Simulation summary

[r2SCAN meta-GGA] Mo [Im-3m], cleavage through a sheet of interstitial C in the (100) plane, 2.52 C per nm² or 1 per 4 primitive cells of the plane, neutral cell, cut between atomic planes 1.58 Å apart (remark: r2SCAN probably overstates the clean faces' magnetism): rigid-body separation energy E_sep at a crack opening of 2.2 Å = 5.849 J/m^2, unrelaxed W_sep at large separation = 6.856 J/m^2
[r2SCAN meta-GGA] Zr (zirconium) [P6₃/mmc], cleavage along the (11-20) plane, cut between atomic planes 1.62 Å apart (remark: r2SCAN probably overstates the clean faces' magnetism): rigid-body separation energy E_sep at a crack opening of 1.4 Å = 1.956 J/m^2, rigid-body separation energy E_sep at a crack opening of 1.9 Å = 2.581 J/m^2, rigid-body separation energy E_sep at a crack opening of 2.6 Å = 3.147 J/m^2, rigid-body separation energy E_sep at a crack opening of 3.6 Å = 3.539 J/m^2, unrelaxed W_sep at large separation = 3.742 J/m^2
[r2SCAN meta-GGA] Cu₃Pt [Pm-3m], cleavage along the (100) plane, L12 structure, cut between atomic planes 1.84 Å apart, with Cu and Pt outermost on one side and Cu on the other: rigid-body separation energy E_sep at a crack opening of 1.4 Å = 2.771 J/m^2, rigid-body separation energy E_sep at a crack opening of 1.9 Å = 3.300 J/m^2, rigid-body separation energy E_sep at a crack opening of 2.6 Å = 3.641 J/m^2, rigid-body separation energy E_sep at a crack opening of 3.6 Å = 3.790 J/m^2, unrelaxed W_sep at large separation = 3.832 J/m^2
[r2SCAN meta-GGA] Cu (copper) [Fm-3m], (100) cleavage with Hf replacing Cu atoms at the fracture plane, 3.92 Hf per nm² or 1 per 4 primitive cells of the plane, neutral cell, cut between atomic planes 1.79 Å apart: rigid-body separation energy E_sep at a crack opening of 2.2 Å = 3.322 J/m^2, unrelaxed W_sep at large separation = 3.696 J/m^2
[r2SCAN meta-GGA] CoSi2 [Fm-3m], cleavage through a sheet of interstitial O in the (111) plane, fluorite-type structure, 2.05 O per nm² or 1 per 4 primitive cells of the plane, neutral cell, cut between atomic planes 1.53 Å apart, with Si outermost on both sides: rigid-body separation energy E_sep at a crack opening of 0.25 Å = 0.402 J/m^2, rigid-body separation energy E_sep at a crack opening of 0.45 Å = 0.994 J/m^2, rigid-body separation energy E_sep at a crack opening of 0.65 Å = 1.587 J/m^2, rigid-body separation energy E_sep at a crack opening of 0.9 Å = 2.213 J/m^2, rigid-body separation energy E_sep at a crack opening of 1.4 Å = 2.990 J/m^2, rigid-body separation energy E_sep at a crack opening of 2.2 Å = 3.334 J/m^2
[r2SCAN meta-GGA] WSi2 [I4/mmm], cleavage on the (111) plane, C11b structure, cut between atomic planes 0.37 Å apart, with Si outermost on both sides: rigid-body separation energy E_sep at a crack opening of 1.4 Å = 4.429 J/m^2, rigid-body separation energy E_sep at a crack opening of 1.9 Å = 5.119 J/m^2, rigid-body separation energy E_sep at a crack opening of 2.6 Å = 5.471 J/m^2, rigid-body separation energy E_sep at a crack opening of 3.6 Å = 5.619 J/m^2, unrelaxed W_sep at large separation = 5.681 J/m^2
[r2SCAN meta-GGA] MoC (molybdenum monocarbide) [P-6m2], cleavage along the (11-20) plane, WC-type structure, cut between atomic planes 1.46 Å apart, with Mo and C outermost on both sides: rigid-body separation energy E_sep at a crack opening of 1.05 Å = 5.073 J/m^2, rigid-body separation energy E_sep at a crack opening of 1.4 Å = 6.294 J/m^2, rigid-body separation energy E_sep at a crack opening of 1.9 Å = 7.211 J/m^2, rigid-body separation energy E_sep at a crack opening of 2.6 Å = 7.758 J/m^2, rigid-body separation energy E_sep at a crack opening of 3.6 Å = 8.031 J/m^2, unrelaxed W_sep at large separation = 8.128 J/m^2
[r2SCAN meta-GGA] AlN (aluminum nitride) [P6₃mc], cleavage along the (10-11) plane, wurtzite structure, cut between atomic planes 0.39 Å apart, with Al outermost on both sides (remark: may depend on the slab's thickness): unrelaxed W_sep at large separation = 8.687 J/m^2